First-principles data

the nitrogen-vacancy–oxygen complex near the interface of Si3N4-capped polar Al0.25Ga0.75N (N-face (000-1) Al0.25Ga0.75N/a-Si3N4 interface 2, 1.4 Å into the Si3N4) was studied in HSE (remark: one site in one model; this method missed its lab check), where its A_iso(29Si) of the atom with the highest spin population, q = 0 equals -896.1 MHz.
N on Si's site with added H near the interface of nitrided SiO2 on Si(001) (2.6 Å into the Si from interface 1) was studied in HSE (remark: one site in one model; the passivant doesn't stay bonded at the defect; this method missed its lab check), where its A_iso(29Si) of the atom with the highest spin population, q = +1 equals -245.1 MHz.
Within HSE, an O vacancy near the interface of nitrided SiO2 on 4H-SiC(11-20) (0.6 Å from interface 1 in a-SiO2, coordinated by 2 Si) (remark: one site in one model; this method missed its lab check) is found to have an A_iso(29Si) of the atom with the highest spin population, q = +1 of -133.7 MHz.
Si substituting for C close to the interface between Al2O3 and 4H-SiC(0001) (C-face 4H-SiC (000-1) with Al2O3, interface 2, site 0.5 Å inside the 4H-SiC bonded to 1 O atoms and 3 Si atoms) was studied in HSE (remark: one site in one model; this method missed its lab check), where its A_iso(29Si) of the atom with the highest spin population, q = +1 equals 8.9 MHz.
S_N at a two-Si-backed N dangling-bond site near the Si3N4/Si(001) interface (in the amorphous Si3N4, 0.4 Å away from interface 1) was studied in HSE (remark: one site in one model; its depth differs with its charge; this method missed its lab check), where its A_iso(29Si) of the atom with the highest spin population, q = +1 equals -929.8 MHz.
Within HSE, an O vacancy near the interface of Hf0.5Zr0.5O2/SiO2 on the Si(001) substrate (depth 2.6 Å in a-SiO2 from interface 4, the lower face of Si(001), with 2 Si nearest neighbours) (remark: one site in one model; this method missed its lab check) is found to have an A_iso(29Si) of the atom with the highest spin population, q = +1 of -1268.1 MHz.
O-deficient site (V_O) with 2 H added, close to the a-La2O3/a-SiO2 interface (in the amorphous La2O3, 0.5 Å away from interface 1) was studied in HSE (remark: one site in one model; the passivant doesn't stay bonded at the defect; this method missed its lab check), where its A_iso(29Si) of the atom with the highest spin population, q = +3 equals -691.1 MHz.
Within HSE, a V_O–H complex near the o-Hf0.5Zr0.5O2(100)/a-SiO2 interface (in the amorphous SiO2, 1.9 Å away from interface 1) (remark: one site in one model; this method missed its lab check) is found to have an A_iso(29Si) of the atom with the highest spin population, q = 0 of -932.5 MHz.
a regular Si-Si bond with added 2 H near the interface of SiO2 on relaxed Si0.5Ge0.5(001) (z = 0.7 Å into Si0.5Ge0.5, with z = 0 at interface 2) was studied in HSE (remark: one site in one model; this method missed its lab check), where its A_iso(29Si) of the atom with the highest spin population, q = +1 equals -356.6 MHz.
Within HSE, a complex of one nitrogen vacancy and 2 hydrogen atoms near the interface of Si2N2O on Si(001) (0.2 Å deep in Si, measured from interface 1) (remark: one site in one model; this method missed its lab check) is found to have an A_iso(29Si) of the atom with the highest spin population, q = 0 of -187.7 MHz.
interstitial H near the interface of SiO2 on relaxed Si0.75Ge0.25(001) (0.2 Å deep in Si0.75Ge0.25 from interface 1, bonded to 2 Si in the +1 charge state and to 1 Si in the -1 state) was studied in HSE (remark: one site in one model; this method missed its lab check), where its A_iso(29Si) of the atom with the highest spin population, q = 0 equals -350.9 MHz.
interstitial silicon near the interface of SiO2 on Si3N4 (located 2.3 Å inside the amorphous Si3N4 layer from interface 1, coordinated by 2 N at charge +2 and by 1 N + 3 Si at charge -2) was studied in HSE (remark: one site in one model; this method missed its lab check), where its A_iso(29Si) of the atom with the highest spin population, q = -1 equals -323.3 MHz.
P on Si's site near the interface of Si4O5N2 on Si(001) (1.6 Å into the amorphous Si4O5N2 from interface 2, at a site bonded to 1 N + 3 O) was studied in HSE (remark: one site in one model; this method missed its lab check), where its A_iso(29Si) of the atom with the highest spin population, q = 0 equals -579.0 MHz.
Within HSE, an O-vacancy–F complex near the interface of SiO2 on Si0.25Ge0.75(001) at its own relaxed lattice constant (in the amorphous SiO2, 0.0 Å away from interface 1) (remark: one site in one model; its depth differs with its charge; this method missed its lab check) is found to have an A_iso(29Si) of the atom with the highest spin population, q = 0 of -366.8 MHz.